At the rev-vdW-DF2 level, the conversion of surface-bound MoO2Cl2 and BH2 into surface-bound MoO2Cl and BH2Cl on Mo(111) (remark: this method missed its lab check; the saddle has no imaginary mode on a rigid slab; the barrier may be too low, as DFT didn't follow the whole path; the saddle is mainly another motion than the bond's breaking) shows an energy barrier measured from the isolated adsorbed reactants of 1.61 eV. At the RPBE//rev-vdW-DF2 level, the conversion of adsorbed H2O and adsorbed chlorine into adsorbed HCl and adsorbed OH on Ni(111) shows an energy barrier measured from the isolated adsorbed reactants of 1.25 eV. At the RPBE//rev-vdW-DF2 level, the reaction Ti(CH3CH(CH3)O)(NH)* + H* → Ti(NH)* + CH3CH(CH3)OH* on N/Ti-terminated TiN(100) (remark: the saddle is only one stage's, and another may be higher; DFT didn't follow the whole path) shows an energy barrier measured from the isolated adsorbed reactants of 1.86 eV. According to r2SCAN+rVV10//rev-vdW-DF2, the reaction Ti(N(CH3)2)2Cl2* + AlH3* → Ti(N(CH3)2)2Cl* + AlH3Cl* on Al-terminated γ-TiAl(110) (remark: the same calculation in rev-vdW-DF2 missed its lab check; the slab's lower magnetic state isn't used; further bonds break past the saddle) has an energy barrier measured from the isolated adsorbed reactants of 0.93 eV. At the r2SCAN+rVV10//rev-vdW-DF2 level, the reaction CH3N(CH3)CHO* + O* → CH3N(CH3)CO* + OH* on Cu(111) (remark: the same calculation in rev-vdW-DF2 missed its lab check) shows an energy barrier measured from the isolated adsorbed reactants of 0.77 eV. At the rev-vdW-DF2 level, the conversion of adsorbed NH2 and adsorbed oxygen into adsorbed NH and adsorbed OH on Ru(10-11) (remark: this method missed its lab check; the barrier may be too low, as DFT didn't follow the whole path) shows an energy barrier measured from the isolated adsorbed reactants of 0.93 eV. At the RPBE//rev-vdW-DF2 level, the surface reaction Rh(CH3CH(CH2)CH3)(PF3)2(ads) + H(ads) → Rh(PF3)2(ads) + CH3CH(CH3)CH3(ads) on Al/Rh-terminated RhAl(110) shows an energy barrier measured from the isolated adsorbed reactants of 0.30 eV. According to optB88-vdW//rev-vdW-DF2, the reaction Rh(MeCp)(chd)* + O* → Rh(cyclo[CH2CHCHCHCHCH])(MeCp)* + OH* on Rh(211) (chd: 1,3-cyclohexadiene) (remark: the same calculation in rev-vdW-DF2 missed its lab check) has an energy barrier measured from the isolated adsorbed reactants of 1.09 eV. At the rev-vdW-DF2 level, the reaction TiCpCl3* + AlI2* → TiCpCl2* + AlClI2* on Al-terminated Al3Ti(110) (remark: this method missed its lab check; the program warned about an electronic state; the path may rise further; only an estimate, as no saddle converged) shows an energy barrier measured from the isolated adsorbed reactants of 0.15 eV. According to rev-vdW-DF2, the reaction AlH3Br* + ScBr2* → AlH2Br* + ScHBr2* on Al/Sc-terminated Al3Sc(111) (remark: this method missed its lab check; a lower minimum lies just before the saddle; further bonds break past the saddle; the top lies below the separated reactants or products) has an energy barrier measured from the isolated adsorbed reactants of -0.05 eV. At the rev-vdW-DF2 level, the reaction SiCl* + H* → HCl* + Si* on Si-terminated tetragonal MoSi2(112) precovered with 14.5 O per nm² (lateral cell area: 1.24 nm²) (remark: this method missed its lab check on clean surfaces' barriers; the surface itself rearranges; the layer rearranges into a higher form than its reference, and a lower one may exist; the layer has a lower arrangement that the search missed; the barrier may be too high, as the path starts above the reactants' lowest state; may include a further rebuilding of the surface) shows an energy barrier measured from the isolated adsorbed reactants of 3.58 eV and a reverse reaction barrier with respect to separately adsorbed products of 0.98 eV. At the RPBE//rev-vdW-DF2 level, the step from cyclo[CH(O)CH2CH2CHCHCH2CH2CH]* and O* (initial state) to cyclo[CCH2CH2CHCH(O)CH2CH2CH]* and OH* (final state) on the Ir(211) facet (remark: a lower path, on which other bonds change too, may exist) shows an energy barrier measured from the isolated adsorbed reactants of 1.66 eV. According to optB88-vdW//rev-vdW-DF2, the reaction of adsorbed H2O with adsorbed O to form 2 adsorbed OH on the Al/Co-terminated (110) surface of CoAl (remark: the same calculation in rev-vdW-DF2 missed its lab check; a lower minimum lies just before the saddle; the top lies below the separated reactants or products) has an energy barrier measured from the isolated adsorbed reactants of -0.06 eV. At the rev-vdW-DF2 level, the reaction RhF* + H* → Rh* + HF* on Si-terminated MnP-type RhSi(011) (axes b < a < c) (remark: this method missed its lab check; a bond is so stretched that an adsorbate may be little more than its pieces; the saddle is only one stage's, and another may be higher; the barrier may be far too high, as the path may not begin at the reactant's lowest pose; the path may not begin at the reactant's pose; DFT didn't follow the whole path) shows an energy barrier measured from the isolated adsorbed reactants of 0.97 eV. At the r2SCAN+rVV10//rev-vdW-DF2 level, AlF* + H* → Al* + HF* on the Al-terminated RuAl(100) surface (remark: the same calculation in rev-vdW-DF2 missed its lab check; a lower path, on which other bonds change too, may exist; a lower minimum lies just before the saddle) shows an energy barrier measured from the isolated adsorbed reactants of 2.49 eV. According to rev-vdW-DF2, the reaction SiN(CH3)2* + H* → HN(CH3)2* + Si* on Si-terminated C54-TiSi2(111) (remark: this method missed its lab check; the saddle is only one stage's, and another may be higher; DFT didn't follow the whole path) has an energy barrier measured from the isolated adsorbed reactants of 1.07 eV. According to rev-vdW-DF2, the conversion of adsorbed CH3CH(CH)NC(CH3)O and adsorbed oxygen into adsorbed CH3CH(C)NC(CH3)O and adsorbed OH on Co(0001) (remark: this method missed its lab check) has an energy barrier measured from the isolated adsorbed reactants of 1.22 eV. At the r2SCAN+rVV10//rev-vdW-DF2 level, the reaction MoCp(NH)* + H* → Mo(NH)* + CpH* on Mo/N-terminated β-Mo2N(001) (remark: the same calculation in rev-vdW-DF2 missed its lab check; the saddle is only one stage's, and another may be higher; the barrier may be too low, as DFT didn't follow the whole path; DFT didn't follow the whole path; the saddle is mainly another motion than the bond's breaking) shows an energy barrier measured from the isolated adsorbed reactants of 2.56 eV. According to rev-vdW-DF2, the reaction Ta(N(CH3)2)4N* + H* → Ta(N(CH3)2)3N* + HN(CH3)2* on N-terminated ε-TaN(10-11) (remark: this method missed its lab check) has an energy barrier measured from the isolated adsorbed reactants of 2.23 eV. According to rev-vdW-DF2, the elementary step NiCl2* + Si* ⟶ NiCl* + SiCl* on Ni-terminated δ-phase Ni2Si(100) (axes b < a < c) (remark: this method missed its lab check; the surface itself rearranges; the saddle is only one stage's, and another may be higher; DFT didn't follow the whole path) has an energy barrier measured from the isolated adsorbed reactants of 0.25 eV. At the rev-vdW-DF2 level, the reaction Hf(N(CH3)2)2(NH)* + H* → Hf(N(CH3)2)(NH)* + HN(CH3)2* on Hf/N-terminated HfN(100) (remark: this method missed its lab check; the program warned about an electronic state; the saddle is only one stage's, and another may be higher; DFT didn't follow the whole path) shows an energy barrier measured from the isolated adsorbed reactants of 2.43 eV. At the r2SCAN+rVV10//rev-vdW-DF2 level, the elementary step TaBr* + H* → Ta* + HBr* on Al3Ta(110) with Al termination (remark: the same calculation in rev-vdW-DF2 missed its lab check; a lower minimum lies just before the saddle; the top lies below the separated reactants or products) shows an energy barrier measured from the isolated adsorbed reactants of 2.33 eV. According to RPBE//rev-vdW-DF2, the reaction Ir(CO)3* + AlH3Cl* → IrH(CO)3* + AlH2Cl* on Al/Ir-terminated IrAl(110) (remark: a bond is so stretched that an adsorbate may be little more than its pieces) has an energy barrier measured from the isolated adsorbed reactants of 0.79 eV. At the optB88-vdW//rev-vdW-DF2 level, adsorbed WBr5 + adsorbed Si → adsorbed WBr4 + adsorbed SiBr on Si-terminated tetragonal WSi2(112) (remark: the same calculation in rev-vdW-DF2 missed its lab check; further bonds break past the saddle) shows an energy barrier measured from the isolated adsorbed reactants of 0.84 eV.